Calculated properties

When aqueous [Cd(SO4)2(H2O)4]²⁻ (octahedral, singlet, ligand bound by 2 sulfuryl O; ligand, in any protonation state: sulfate) is calculated with ωB97M-V/SMD//B3LYP-D4 with 12 explicit outer waters, the total IAO charge on the outer water molecules is -0.29 e.

When an In atom (bonded to 6 O; 3.92 Å from the defect) at an O vacancy holding one H (charge +1; as H on metal; the missing O was bonded to 3 In; nearest metals In at 1.9 Å, In at 2.0 Å, In at 2.1 Å, Zn at 3.5 Å and In at 3.5 Å) in a-In-Zn-O (cation ratio In:Zn = 5:1) is calculated with HSE06 on r2SCAN geometries (remark: such values missed their lab check, which had only other elements; a learned potential made the glass), the ¹¹⁵In nuclear quadrupole coupling constant (C_Q) is -226 MHz.

When substitutional Hf replacing one Si atom at a depth of 0.3 Å beneath the Si-terminated C49-TiSi2(021) surface (a < c < b setting) is calculated with RPBE on rescaled rev-vdW-DF2 geometries (remark: the same calculation in rev-vdW-DF2 missed its lab check on pure metals; the real surface would probably be partly covered by its own adatoms), the substitution energy of Hf for Si relative to bulk Hf and bulk Si is 0.78 eV and the E_segr from a like site at 5.1 Å depth to this site (negative if exothermic) is -1.09 eV.

We ran r2SCAN+rVV10 on the reaction Si-H* + Zr(NEtMe)4 → Si-Zr(NEtMe)3* + HNEtMe (ligand exchange on a hydrogen-ended surface) on H-terminated Si(100)-(2×1) with one H per dimer atom (simulation cell of area 1.18 nm²) (remark: not checked against measurements; the saddle covers only part of the step) and found that its maximum rise in energy from any state to a later one on the full reaction and desorption profile is 0.56 eV.

We ran HSE06 on the Al_Hf–Ti_Hf complex in ZrHfO4 [Pc] (polar orthorhombic phase, Hf and Zr in alternate (001) planes, charge 0, spin 1/2, about C1 symmetry, nucleus: Al with 6 O at 1.87 to 2.02 Å, part of the defect, 1.87 Å from the atom with the most spin) (remark: a lower, rearranged state exists; the isotropic part lacks core polarization) and found that its smallest-magnitude principal value of the ²⁷Al hyperfine tensor is -28.6 MHz, its principal ²⁷Al hyperfine coupling of second-largest magnitude is -32.1 MHz and its largest-magnitude principal component of A(²⁷Al) is -32.4 MHz.

We ran optB86b-vdW on r2SCAN geometries on Ir impurity in ZrN [Fm-3m] (rich limits from the elemental reference phases or the onset of spontaneous vacancy formation, neglecting secondary compound phases) (remark: the same calculation in r2SCAN missed its lab check) and found that its activation energy for Zr-vacancy-mediated diffusion at equilibrium under Zr-rich conditions, referenced to the most stable site is 7.80 eV, its equilibrium activation energy for diffusion by the N vacancy mechanism, relative to its most stable site (Zr-rich limit) is 3.41 eV, its equilibrium activation energy for diffusion by the Zr vacancy mechanism, relative to its most stable site (N-rich limit) is 2.50 eV and its activation energy for N-vacancy-mediated diffusion at equilibrium under N-rich conditions, referenced to the most stable site is 9.38 eV.

We ran r2SCAN+rVV10//rev-vdW-DF2 on Al(N(CH₃)₂)2(EtCp)(a) → Al(N(CH₃)₂)(EtCp)(a) + N(CH₃)₂(a) on aluminum-terminated Ni₂Al₃(101̄1) (remark: this method puts whole depositions too far uphill; an adsorbate's ring lies on the surface, and has nearly left its metal) and found that its surface reaction energy ΔE, each adsorbate in its own cell is -0.22 eV.

When the band of the O-C stretch of CH3 bonded to O (the lower in wavenumber of 2 such; one mode per cell) at the reacting site after the step O-Hf(OMe)3* + H2O → O-Hf(OH)(OMe)2* + MeOH (earlier: Hf(OMe)4 monomer binds at O-H and loses OMe as MeOH) on α-cristobalite SiO2(101) with a single-silanol density of 4.9 nm⁻² (simulation cell of 1.6 nm²) is calculated with rev-vdW-DF2 (remark: the product may have lower forms), the mean internuclear distance r of the bonds taking part in the stretch is 1.423 Å.

We ran r2SCAN on a Ga atom (bonded to 4 O at 1.79 to 1.89 Å) (the higher in coupling of 2 such) in amorphous Ga-Zn oxide (Ga:Zn = 5:1) (defect-free, quenched sample 6) (remark: such values missed their lab check; a learned potential made the glass) and found that its quadrupole interaction constant C_Q of the ⁷¹Ga nucleus is -9.9 MHz and its electric field gradient asymmetry parameter is 0.83.

When single Nb atom on free-standing monolayer 1H-WS2 with one S of the top layer substituted by O is calculated with HSE06+rVV10 on r2SCAN+rVV10 geometries (remark: not checked against measurements; a trap on the path costs more to leave; from below, a trap on the path costs more to leave; assumes that the spin changes freely), the energy barrier for penetration through the sheet from above, measured from the landing site is 2.97 eV and the through-sheet diffusion barrier from below, starting at the landing site is 2.41 eV.

When gaseous Al3(CH2SiMe3)6H3 (CH2SiMe3 has SMILES C[Si](C)(C)[CH2-]) (from the crystal with space group P21/c, 4 formula units per primitive cell, an ordered model of a disordered crystal) is calculated with rev-vdW-DF2, the permanent electric dipole moment (μ) is 0.17 D and the ⟨Al–C⟩ is 1.961 Å.

We ran rev-vdW-DF2//r2SCAN+rVV10 on the reaction O-H* + (O)2SiCl2* → (O)3SiCl* + HCl (later ligand exchange; following O-H* + SiCl4 → O-SiCl3* + HCl and then O-H* + O-SiCl3* → (O)2SiCl2* + HCl; the grafted Si is bonded to three O of the surface) on hydroxylated monoclinic HfO2(001), with 7.6 bridging OH per nm² (simulation cell of area 1.06 nm²) (remark: not checked against measurements) and found that its energy of reaction including desorption of the gaseous product is 1.86 eV and its ΔE_rxn,sep at the best site found is 1.49 eV.

When CH3OH* → CH3* + OH* on the Mo(110) surface with 2.3 (EtCp) nm⁻² preadsorbed (A = 1.75 nm²) is calculated with optB88-vdW//rev-vdW-DF2 (remark: not checked against measurements), the surface reaction energy ΔE, each adsorbate in its own cell is -1.82 eV.

We ran r2SCAN+rVV10 on the reaction In-O + NH3 → In-NH2 + H-O of one molecule with one In-O bond in amorphous In2O3 (at one 2.1 Å bond picked for a low transition state, with the attacked In bonded to 5 O, and the leaving O to 4 In at angles of 109°, 122° and 123° to the bond) (remark: barely checked against measurements; a learned potential made the glass; other bonds change too; probably about 0.2 eV too low, to judge by coupled cluster on molecules; the search is unsure in glasses with a metal; leaves out any barrier to the bond's final parting; includes a lasting rearrangement of the glass) and found that its TS energy (relative to the isolated molecule and bare glass) is 0.76 eV.

When the gas-phase protolysis SiH2Cl2 + CH3CH2OH → SiHCl2OCH2CH3 + H2 is calculated with CCSD(T)//ωB97X-D3(BJ), the ΔH_rxn at 298 K is -111.0 kJ/mol.

When C on O's site next to Si on Al's site in α-Al2O3 [R-3c] (charge +2, spin 1/2, about C1 symmetry) is calculated with PBEsol on HSE06 geometries, the N↑ − N↓ summed over all Al atoms is 0.10 electrons, the N↑ − N↓ summed over all C atoms is 0.64 electrons, the N↑ − N↓ summed over all O atoms is 0.26 electrons and the N↑ − N↓ summed over all Si atoms is 0.00 electrons.

When Ge–Ge bond scission in GeH2(OH)-GeH3 (Ge cluster model) by aqueous OH⁻ in the presence of N(CH3)4⁺ (extra explicit H2O: 3, etchant: 1 mol/L, preassociated, mechanism: associative) is calculated with B3LYP-D4/C-PCM (remark: this method missed its lab check; ωB97M-V's barriers for Ge and SiGe are far above those from measured etch rates), the Gibbs free energy rise ΔG (25 °C, between the two barrier-defining points of ωB97M-V) is 73.1 kJ/mol.

We ran RPBE//r2SCAN+rVV10 on the etch step (*Ge)2Ge(OH)2 + H2O(g) + NH3(g) → (*Ge)Ge(OH)3 + *GeH + NH3(g) (H2O breaking the Ge-Ge back bond, with NH3 as the proton's relay; once the site has reacted with 1 H2O) on (111)-oriented germanium in which every top surface atom carries one H atom (in-plane cell area of 1.25 nm²) (remark: not checked against measurements) and found that its E(slab with both reactants co-adsorbed) − E(slab) − ΣE(isolated molecules) is -0.36 eV, its relative energy of the separated products (separated reactants = 0) is 0.63 eV, its E(adsorbed products) − E(separated reactants) is 0.65 eV and its desorption energy E_des of the volatile product is -0.02 eV.

When a surface N atom (bonded to H and 2 Si; 0.1 Å below the adsorbate-free surface's top heavy atom) beside reacted HBr (split into Br (on Si) and H (on N)) on pristine (10-10) facet of β-phase Si3N4 (surface concentration Γ = 0.76 nm⁻²) is calculated with r2SCAN on r2SCAN+rVV10 geometries (remark: other products may be lower), the ground-state Bader charge of N is -1.98 e and the net Bader charge of the core-ionized nitrogen atom, core-hole charge included is -1.57 e.

When an In atom (neighbours O at 2.05, 2.10, 2.15 and 2.20 Å; H at 2.01 Å; nearest metal Zn at 2.97 Å; 2.01 Å from the defect) at an O vacancy holding one H (charge 0; as H on metal; the missing O was bonded to 1 In and 2 Zn; nearest metals Zn at 1.5 Å, Zn at 2.2 Å, In at 2.3 Å, Ga at 3.0 Å and Zn at 3.4 Å) in amorphous InGaZnO4 of low density (5.53 g/cm³) is calculated with r2SCAN (remark: a learned potential made the glass; it may ionize in a larger cell; this form is never the stable one in HSE06), the site-projected s spin magnetisation (PAW sphere) is 0.020 electrons, the p-orbital spin population in the atom's PAW sphere is 0.023 electrons and the d spin density integrated over the atom's PAW sphere is 0.008 electrons.

We ran r2SCAN-D4/SMD//B3LYP-D4 on the aqueous cleavage of the Ge-Si bond of Ge(OH)-Si at a corner of a ten-atom cage cut from silicon and capped with H, as on a (111) face, with Si elsewhere (a cluster model of SiGe) by water (3 additional explicit water molecules, pure water, direct pathway without an adduct) (remark: this method missed its lab check) and found that its G_rel of the reactant complex (RC) at 25 °C, with the infinitely separated reactants set to zero is 10.2 kJ/mol, its Gibbs energy at 25 °C of the activated complex (forming Ge···O, breaking Ge···Si, transfer of H) minus that of the isolated reactants is 141.9 kJ/mol and its G(product complex) − G(separated reactants) at 25 °C is 22.5 kJ/mol.

When the mean spectrum of 8 random O atoms in amorphous oxide with a metal composition of In:Ga:Zn = 1:2:1 (no defects, quench #8, broadening = 1 eV, energy calibrated to expt. ZnO peak) is calculated with LAK with a full core hole on r2SCAN geometries (remark: not checked against measurements; a learned potential made the glass), the absorption cross-section at the only O K-edge peak is 1.01 Mb.

When the reaction Al(CH3CH(CH2)CH3)2* + ZrCp2Cl2* → Al(CH3CH(CH2)CH3)2Cl* + ZrCp2Cl* on Al-terminated D023-ZrAl3(110) is calculated with rev-vdW-DF2 (remark: this method puts whole depositions too far uphill), the surface reaction energy ΔE, each adsorbate in its own cell is -0.41 eV.

We ran HSE06 on a •N≡Al2Ga dangling bond with an added F, near the interface of Si3N4 on polar-face Al0.25Ga0.75N (1.0 Å inside Al0.25Ga0.75N from interface 2, Si3N4/Al0.25Ga0.75N on the (000-1) N face) (remark: one site in one model; the site was built around H, so may be tight; a lower structure may be missing; a nearby site is lower; a lower state of another sort isn't counted; not checked against measurements) and found that its EB for F relative to F_i 6.0 Å into Al0.25Ga0.75N (EF at Al0.25Ga0.75N VBM, EB > 0 bound) is 3.43 eV.

We ran HSE06 on the Fe_Ga–Li_Ga complex in wurtzite GaN (charge +1, spin 3, about Cs symmetry, nucleus: Li with 4 N at 1.97 to 2.20 Å, part of the defect, 3.09 Å from the atom with the most spin) (remark: may be spin-contaminated) and found that its p-orbital spin population in the atom's PAW sphere is 0.007 electrons.

When Bi on Zn's site in wurtzite ZnO [P63mc] (charge +2, spin 1/2, about C3v symmetry, nucleus: O with 3 Zn at 2.06 to 2.07 Å and 1 Bi at 2.11 Å, 3.38 Å from the atom with the most spin) is calculated with PBEsol on HSE06 geometries (remark: another electronic state than HSE06's; not a gapped ground state in this method), the ¹⁷O isotropic hyperfine coupling constant is -22.0 MHz, the electron–nuclear dipolar coupling constant T for ¹⁷O (A∥ = A_iso + 2T) is -9.29 MHz, the e²qQ/h for ¹⁷O is -2.57 MHz and the net unpaired spin inside the atomic Voronoi polyhedron is 0.061 electrons.

When Ca_Zr in ZrSiO4 [I4_1/amd] is calculated with r2SCAN, the QTAIM charge of the Ca atom with the defect in the 0 charge state is 1.61 e and the QTAIM charge of the Ca atom with the defect in the -2 charge state is 1.61 e.

When Ba_Mg in ZnMgO2 [Pmc2_1] (chemically ordered alloy, elemental reservoirs (Δμi = 0 for all species)) is calculated with rev-vdW-DF2 with HSE06 band edges (remark: not converged with the cell's size; not checked against measurements), the energy of defect formation with the Fermi level at the gap centre is 1.68 eV and the defect charge state q (EF at midgap) is 0.00 e.

We ran CCSD(T)//ωB97X-D3(BJ) on the gas-phase dissociative ionization e⁻ + Ni(CO)2(NCMe) → Ni(CO)(NCMe)⁺ + CO + 2 e⁻ (NCMe: acetonitrile) (remark: not checked against measurements; some of this molecule's thresholds have a large triples correction) and found that its Eth (thermochemical, 0 K) is 7.89 eV.

We ran harmonic transition-state theory on RPBE//rev-vdW-DF2 on the reaction HCOOH* → COOH* + H* on Ru(0001) precovered with 1.3 DMPD per nm² (1.59 nm² cell, dmpd: 2,4-dimethylpentadienyl) (remark: the saddle has no imaginary mode on a rigid slab) and found that its base-10 logarithm of the forward reaction rate constant in s⁻¹ at 200 °C is 7.0, its base-10 logarithm of the forward reaction rate constant in s⁻¹ at 300 °C is 7.9, its base-10 logarithm of the forward reaction rate constant in s⁻¹ at 400 °C is 8.5 and its log₁₀(k_−1/s⁻¹), reverse step, per site with θ = 1 for each reacting adsorbate, T = 300 °C is 2.1.

When gaseous Fe(CO)3(CNMe) (name: tricarbonyl(methyl isocyanide)iron) is calculated with G0W0@ωB97X-D3(BJ)//ωB97X-D3(BJ) (remark: not checked against measurements; a ground state's spin is unsure), the electron binding energy of occupied level 1, numbered downward from the highest with degenerate levels taken together is 6.8 eV, the electron binding energy of occupied level 2, numbered downward from the highest with degenerate levels taken together is 7.1 eV, the electron binding energy of occupied level 3, numbered downward from the highest with degenerate levels taken together is 7.4 eV, the electron binding energy of occupied level 4, numbered downward from the highest with degenerate levels taken together is 7.8 eV, the electron binding energy of occupied level 5, numbered downward from the highest with degenerate levels taken together is 8.3 eV and the electron binding energy of occupied level 6, numbered downward from the highest with degenerate levels taken together is 13.5 eV.

We ran ωB97M-V//r2SCAN+rVV10 on the reaction Ba* + 2 F* + 2 CO(g) → Ba vacancy + BaF2(CO)2(g) at a top Ba atom (originally bonded to 7 F) on BaF2 surface with (111) orientation (cell area 1.48 nm²) (remark: not checked against measurements) and found that its overall reaction energy per removed atom is 5.76 eV.